Calculated properties

Within a mean-field microkinetic model on optB88-vdW//rev-vdW-DF2 (worse than guessing on published processes), thermal rhodium ALD on Rh(111) with CpRh(η4-butadiene) pulsed first and H2 second (doses: 10 Pa for 2 s then 100 Pa for 10 s, with 5 s purges) (remark: this model missed its lab check; the precursor already loosens a ligand as it lands; the model has no sink for the precursor's carbon, so any that stays limits growth) is found to have a minimum ALD-window substrate temperature (50–400 °C scanned) of 325 °C. Within a mean-field microkinetic model on r²SCAN+rVV10//rev-vdW-DF2 (worse than guessing on published processes), thermal ALD of Ru on Ru(0001) from Ru(dmpd)2, then CH3CH2I, then H2 (doses: 10 Pa for 2 s then 100 Pa for 10 s then 100 Pa for 10 s, with 5 s purges, dmpd: 2,4-dimethylpentadienyl) (remark: this model missed its lab check; the model has no sink for the precursor's carbon, so any that stays limits growth) is found to have a minimum ALD-window substrate temperature (50–400 °C scanned) of 300 °C. Within a mean-field microkinetic model on rev-vdW-DF2 (worse than guessing on published processes), Ir growth on Ir(111) by thermal ALD with alternating Ir(CH2CHCHCH2)Cp and O2 pulses (doses: 10 Pa for 2 s then 100 Pa for 10 s, with 5 s purges) (remark: this model missed its lab check; the model has no sink for the precursor's carbon, so any that stays limits growth; rests on which adsorbates are assumed to crowd each other; the precursor may go on decomposing, so the real window may end far lower; the film may be impure) is found to have a minimum ALD-window substrate temperature (50–400 °C scanned) of 300 °C.